DFT results

According to RPBE, ordered Sc-for-Ga substitution (1 per 8 Ga sites) in GaN [P6$_3$mc] (WZ structure, P3m1 Ga$_7$ScN$_8$ cell, charge state q = 0, tension ∥ [0001], other σ$_{ij}$ = 0) (remark: not checked against measurements; earlier instabilities weren't tested) has an ideal strength in tension (first peak of the true stress vs. strain curve) of 23.1 GPa, an engineering strain corresponding to the ideal tensile strength of 12.5 % and a Δσ$_{ideal}$/σ$_{ideal}$(pure host) of -11.6 %. At the RPBE level, Zr substituting for Al at the Σ5 (210)[001] symmetric tilt grain boundary in CsCl-type NiAl (one Zr atom per 0.37 nm² of boundary, pulled along its normal at 0 K with the lateral lattice held, 88-site bicrystal 5.7 Å across at its narrowest with boundaries 14 Å apart) (remark: not checked against measurements; usually a few % past an instability) shows a theoretical tensile strength (peak normal stress) of 16.3 GPa. At the PBEsol level, WC [P$\bar{6}$m2] (isostructural with WC, tensile axis [2$\bar{1}$$\bar{1}$0], superposed isotropic pressure held at 4 GPa, remaining stresses relaxed, stress and strain with respect to the hydrostatically compressed crystal) (remark: not checked against measurements) shows an ideal strength in tension (first peak of the true stress vs. strain curve) of 67.9 GPa and an engineering strain corresponding to the ideal tensile strength of 22.5 %. At the r²SCAN level, the Σ19 (331)[1-10] symmetric tilt grain boundary in fcc Ir (pulled along its normal at 0 K with the lateral lattice held, 28-site bicrystal 2.7 Å across at its narrowest with boundaries 13 Å apart, 450 eV cutoff) (remark: not checked against measurements; usually a few % past an instability) shows a theoretical tensile strength (peak normal stress) of 33.7 GPa. At the r²SCAN level, ordered S-for-Ge substitution (1 per 16 Ge sites) in Ge [Fd$\bar{3}$m] (R3m Ge$_{15}$S cell, zero net charge, [111] tensile loading, transverse and shear stresses relaxed) (remark: not checked against measurements; earlier instabilities weren't tested) shows an ideal strength in tension (first peak of the true stress vs. strain curve) of 10.4 GPa, an engineering strain corresponding to the ideal tensile strength of 17.5 % and a Δσ$_{ideal}$/σ$_{ideal}$(pure host) of -28.7 %. According to optB88-vdW, WS$_2$ [P6$_3$/mmc] (2H, tensile loading ∥ [10$\bar{1}$0], uniaxial stress state) (remark: the same calculation in r2SCAN+rVV10 missed its lab check) has an ideal strength in tension (first peak of the true stress vs. strain curve) of 26.5 GPa. According to PBEsol, a perfect crystal of C11b MoSi2 (T = 0 K, uniaxial strain along the (103) normal, lateral lattice fixed and shear held at zero, smallest cell, slip excluded) (remark: not checked against measurements) has a theoretical tensile strength (peak normal stress) of 41.2 GPa. According to RPBE, CoFe [Pm$\bar{3}$m] (under uniaxial tension along [100], all other stress components relaxed) (remark: the same calculation in PBEsol missed its lab check; the functionals may not fail in the same way) has an ideal strength in tension (first peak of the true stress vs. strain curve) of 12.0 GPa. At the PBEsol level, PtSi [Pnma] (MnP-type structure, axes b < a < c, in tension along [010], other stresses relaxed) (remark: the same calculation in r2SCAN missed its lab check; in r2SCAN the structure is unstable, or nearly so, even before it's strained; earlier instabilities weren't tested) shows an ideal strength in tension (first peak of the true stress vs. strain curve) of 17.6 GPa. At the r²SCAN level, ordered Cr-for-Mo substitution (1 per 16 Mo sites) in Mo [Im$\bar{3}$m] (charge-neutral Mo$_{15}$Cr cell with Pm-3m symmetry, uniaxial tensile loading along [100], all other stress components relaxed to zero) (remark: not checked against measurements; run without spin, though a magnetic state lies lower at the highest stress; earlier instabilities weren't tested) shows an ideal strength in tension (first peak of the true stress vs. strain curve) of 30.4 GPa, an engineering strain corresponding to the ideal tensile strength of 12.5 % and a Δσ$_{ideal}$/σ$_{ideal}$(pure host) of -3.5 %. At the PBEsol level, NiAl$_3$ [Pnma] (D0_11 (Fe3C-type), axes ordered c < a < b, [001] tensile loading, lateral stresses relaxed to zero) (remark: the same calculation in r2SCAN missed its lab check) shows an ideal strength in tension (first peak of the true stress vs. strain curve) of 9.88 GPa. According to r²SCAN, the (20$\bar{2}$1)[1$\bar{2}$10] symmetric tilt boundary in hexagonal close-packed Ru (elongated perpendicular to the interface at 0 K, in-plane lattice constrained, 44-site bicrystal, least width 2.7 Å, interfaces separated by 13 Å, 450 eV cutoff) (remark: not checked against measurements; usually a few % past an instability) has a theoretical tensile strength (peak normal stress) of 36.2 GPa. At the PBEsol level, ordered Mo-for-W substitution (1 per 16 W sites) in W [Im$\bar{3}$m] (charge-neutral W$_{15}$Mo cell with Pm-3m symmetry, uniaxial tensile loading along [100], all other stress components relaxed to zero) (remark: not checked against measurements; earlier instabilities weren't tested) shows an ideal strength in tension (first peak of the true stress vs. strain curve) of 29.8 GPa and an engineering strain corresponding to the ideal tensile strength of 13.7 %. At the HSE06 on r2SCAN geometries level, BAs [F-43m] (under a constant hydrostatic pressure of 4 GPa, in tension along [111], other stresses relaxed, stress and strain counted from the hydrostatic state) (remark: not checked against measurements) shows an estimated ideal tensile strength σ$_{ideal}$ at the r2SCAN peak-stress strain of 35.2 GPa. According to r²SCAN, ordered Sn-for-Ga substitution (1 per 8 Ga sites) in GaAs [F$\bar{4}$3m] (F$\bar{4}$3m Ga$_7$SnAs$_8$ cell, zero net charge, [111] tensile loading, transverse and shear stresses relaxed) (remark: not checked against measurements; earlier instabilities weren't tested) has an ideal strength in tension (first peak of the true stress vs. strain curve) of 10.9 GPa, an engineering strain corresponding to the ideal tensile strength of 16.4 % and a Δσ$_{ideal}$/σ$_{ideal}$(pure host) of -17.0 %. At the r²SCAN level, NbN [Fm-3m] (in tension along [210], other stresses relaxed) (remark: this method missed its lab check; in r2SCAN the structure is unstable, or nearly so, even before it's strained; earlier instabilities weren't tested) shows an ideal strength in tension (first peak of the true stress vs. strain curve) of 14.4 GPa and a normalised ideal strength σ$_{id}$/E of 0.049. At the RPBE level, VSi$_2$ [P6$_2$22] (C40 phase, under uniaxial tensile stress along [2$\bar{1}$$\bar{1}$0]) (remark: the same calculation in r2SCAN missed its lab check) shows an ideal strength in tension (first peak of the true stress vs. strain curve) of 27.5 GPa. According to PBEsol, CuI [F$\bar{4}$3m] (under uniaxial tension along [110], all other stress components relaxed) (remark: the same calculation in r2SCAN missed its lab check; in r2SCAN an instability sets in before the peak) has an ideal strength in tension (first peak of the true stress vs. strain curve) of 5.64 GPa. According to HSE06 on r2SCAN geometries, SiC [P6$_3$mc] (hexagonal wurtzite, tensile loading parallel to [0001], cell otherwise free to deform) (remark: the same calculation in r2SCAN missed its lab check) has an estimated ideal tensile strength σ$_{ideal}$ at the r2SCAN peak-stress strain of 51.1 GPa. According to PBEsol, InP [P6$_3$mc] (hexagonal wurtzite, tensile loading parallel to [0001], cell otherwise free to deform) (remark: the same calculation in r2SCAN missed its lab check) has an ideal strength in tension (first peak of the true stress vs. strain curve) of 12.6 GPa. At the HSE06 on r2SCAN geometries level, ordered N-for-Si substitution (1 per 16 Si sites) in Si [Fd$\bar{3}$m] (R3m Si$_{15}$N cell, zero net charge, [111] tensile loading, transverse and shear stresses relaxed) (remark: not checked against measurements; the cell distorts with no load, and only one orientation of that was followed; earlier instabilities weren't tested) shows an estimated ideal tensile strength σ$_{ideal}$ at the r2SCAN peak-stress strain of 18.5 GPa. At the r²SCAN level, NiGe [Pnma] (isostructural with MnP, axes chosen so that b < a < c, pulled parallel to [100], only the axial stress nonzero) (remark: this method missed its lab check) shows an ideal strength in tension (first peak of the true stress vs. strain curve) of 14.6 GPa and a normalised ideal strength σ$_{id}$/E of 0.105. According to RPBE, GaSb [F$\bar{4}$3m] (under uniaxial tension along [110], all other stress components relaxed) (remark: the same calculation in r2SCAN missed its lab check) has an ideal strength in tension (first peak of the true stress vs. strain curve) of 7.66 GPa. At the r2SCAN+rVV10 level, P [Cmce] (A17 structure with a shortest and b longest, pulled along [010], remaining stresses zero) (remark: this method missed its lab check; in r2SCAN+rVV10 an instability sets in before the peak) shows an ideal strength in tension (first peak of the true stress vs. strain curve) of 2.14 GPa and a normalised ideal strength σ$_{id}$/E of 0.046.